{"compound": "orthorhombic Sr₂PtAuIn₄", "space_group": "Amm2", "method": "r2SCAN", "bulk modulus B [GPa]": 54}
{"compound": "orthorhombic LaYO3", "space_group": "Pnma", "method": "r2SCAN", "bulk modulus B [GPa]": 144}
{"compound": "NiPt6Al", "space_group": "Fmmm", "method": "r2SCAN", "bulk modulus B [GPa]": 244}
{"compound": "trigonal CaYIn", "space_group": "P3m1", "method": "r2SCAN", "bulk modulus B [GPa]": 44}
{"compound": "tetragonal CoAu₄Zn₅", "space_group": "P4/mmm", "method": "r2SCAN", "bulk modulus B [GPa]": 135}
{"compound": "monoclinic Ba₂Ir₂Sn", "space_group": "C2/c", "method": "r2SCAN", "bulk modulus B [GPa]": 67}
{"compound": "monoclinic SnGeS₃", "space_group": "P2₁/c", "method": "r²SCAN+rVV10", "bulk modulus B [GPa]": 19}
{"compound": "tetragonal GeSi₂As₄", "space_group": "I4̄2m", "method": "r2SCAN", "bulk modulus B [GPa]": 58}
{"compound": "MgPtCuZn", "space_group": "I-4m2", "method": "r2SCAN", "bulk modulus B [GPa]": 132}
{"compound": "orthorhombic La₃In₇", "space_group": "Cmmm", "method": "r2SCAN", "bulk modulus B [GPa]": 48}
{"compound": "hexagonal MnFe₆Ge₆", "space_group": "P6/mmm", "method": "r2SCAN", "bulk modulus B [GPa]": 125}
{"compound": "GaF2", "space_group": "C2/c", "method": "r2SCAN", "bulk modulus B [GPa]": 40}
{"compound": "RbVF4", "space_group": "Cmmm", "method": "r²SCAN+U", "bulk modulus B [GPa]": 56}
{"compound": "hexagonal ScAuSi", "space_group": "P6₃mc", "method": "r2SCAN", "bulk modulus B [GPa]": 123}
{"compound": "orthorhombic CaNiPd", "space_group": "Imma", "method": "r2SCAN", "bulk modulus B [GPa]": 103}
{"compound": "orthorhombic Cd₄OS₃", "space_group": "Pmn2₁", "method": "r2SCAN", "bulk modulus B [GPa]": 70}
{"compound": "orthorhombic MgPdIn₂", "space_group": "Cmcm", "method": "r2SCAN", "bulk modulus B [GPa]": 70}
{"compound": "monoclinic Hf₂FeSb", "space_group": "P2₁/m", "method": "r2SCAN", "bulk modulus B [GPa]": 120}
{"compound": "orthorhombic SrZr₅N₇", "space_group": "Cmcm", "method": "r2SCAN", "bulk modulus B [GPa]": 195}
{"compound": "hexagonal Hf₃PdAu₂Al₃", "space_group": "P6̄2m", "method": "r2SCAN", "bulk modulus B [GPa]": 156}
{"compound": "Pt5Zn4Al", "space_group": "P4/mmm", "method": "r2SCAN", "bulk modulus B [GPa]": 197}
{"compound": "cubic Sc₃In", "space_group": "Pm3̄m", "method": "r2SCAN", "bulk modulus B [GPa]": 66}
{"compound": "tetragonal Ti₂CoZn", "space_group": "P4/mmm", "method": "r2SCAN", "bulk modulus B [GPa]": 137}
{"compound": "tetragonal Mn₆NiRh", "space_group": "P4/mmm", "method": "r2SCAN", "bulk modulus B [GPa]": 115}